Calculated properties

Calculations on an antimony-for-chromium substitution in rhombohedral CrSiTe3 (R-3, rhombohedral) (1/6 substitution) with rev-vdW-DF2 yield a cell parameter a of 6.882 Å, a unit-cell parameter c of 20.59 Å, an avg. dopant–NN distance (6 neighbors) of 3.053 Å and a change in average atomic volume of 2.945 %.
Calculations on trigonal Cd2HgSTe2 (P3m1, trigonal) with r2SCAN meta-GGA yield a cell parameter a of 4.486 Å and a unit-cell parameter c of 11.00 Å.
Calculations on a nitrogen-for-carbon substitution (site 2 of 5) in rhombohedral TiSi4C5 (R3m, rhombohedral) (1/20 substitution) with DFT (PBE) yield a cell parameter a of 3.129 Å, a unit-cell parameter c of 38.91 Å, an avg. dopant–NN distance (4 neighbors) of 1.947 Å and a change in average atomic volume of -0.337 %.
With DFT (PBEsol), we obtain for a magnesium-for-silver substitution in hexagonal Sr2PtAgAs2 (P-6m2, hexagonal) (1/4 substitution) a cell parameter a of 4.361 Å, a unit-cell parameter c of 8.702 Å, an avg. dopant–NN distance (3 neighbors) of 2.507 Å and a change in average atomic volume of 0.576 %.
With r2SCAN meta-GGA, we obtain for an antimony-for-magnesium substitution (site 3 of 3) in monoclinic MgZnO2 (Pm, monoclinic) (1/6 substitution) a cell parameter a of 4.575 Å, a cell parameter along the b axis of 3.243 Å, a unit-cell parameter c of 9.961 Å, an avg. dopant–NN distance (4 neighbors) of 2.256 Å and a change in average atomic volume of 4.152 %.
Calculations on Ga substituting for Zn (next to 1 S and 3 Te) in Mg2Zn4S3Te3 (Cm) (1 in 12) with r2SCAN meta-GGA yield a cell parameter a of 7.219 Å, a cell parameter along the b axis of 12.50 Å, a unit-cell parameter c of 6.778 Å, an avg. dopant–NN distance (4 neighbors) of 2.534 Å and a change in average atomic volume of 1.110 %.
Calculations on a germanium-for-indium substitution in ε-In2S3 (1/12 substitution) with DFT (PBEsol) yield a cell parameter a of 6.548 Å, a unit-cell parameter c of 17.59 Å, an avg. dopant–NN distance (6 neighbors) of 2.545 Å and a change in average atomic volume of -0.635 %.
With DFT (PBE), we obtain for a (100) film of TaAl3 (about 8 Å thick) a cell parameter a of 3.859 Å, a cell parameter along the b axis of 8.568 Å, an average nearest-neighbor distance ⟨dNN⟩ of 2.715 Å and a height difference Δz between the highest and lowest atoms of 5.895 Å.